DFT results

We ran PET-OMat-S (machine-learned potential) on ZnPb5Se6 [#12] and found that its ΔH_f is -0.51 eV per atom.

When Sn3Pb5 [#123] is calculated with PET-OMat-S (machine-learned potential), the ΔH_f is 0.02 eV per atom.

We ran PET-OMAD-S (machine-learned potential) on Zn3Mg2S4Te [#160] and found that its ΔH_f is -0.87 eV per atom.

When CrN (Fm-3m) is measured, the formation enthalpy is -125 kJ/mol (298 K). We ran DFT (r2SCAN) on chromium nitride (CrN) [#194] and found that its ΔH_f is -0.50 eV per atom.

Experimentally, CuInTe2 (I-42d) has a formation enthalpy of -107.1 kJ/mol. When CuInTe2 [Pmn21] is calculated with hybrid DFT (HSE06) (remark: doubtful: it includes the strain energy of another functional's geometry), the ΔH_f is -0.37 eV per atom.

When In4Ga2AlP7 [R3m] is calculated with DFT (r2SCAN), the ΔH_f is -0.43 eV per atom.

We ran DFT (PBEsol) on Ga2Ta2Fe [#127] and found that its ΔH_f is -0.10 eV per atom.

We ran PET-OMAD-S (machine-learned potential) on Ta5Ti2 [#139] and found that its ΔH_f is 0.03 eV per atom.